DFT results

Crystal & Case & Method & Remark & Passivation reaction energy (negative if exothermic) exchanging atoms with O2 molecules and H2 molecules (Fermi level at mid-gap of 4H-SiC) [eV] & Defect passivation reaction energy from H$_2$O evolving 1/2 H$_2$, exothermic negative, E$_F$ at midgap of 4H-SiC [eV] \\
\hline
Si dangling bond (backed by two C and one N) with added OH near the interface of nitrided SiO2 on 4H-SiC(11-20) & 0.7 Å into the 4H-SiC from interface 2 & HISS & one site in one model; the site was built around H, so may be tight; a lower structure may be missing; its depth differs with its charge; not checked against measurements & -5.27 & -2.51 \\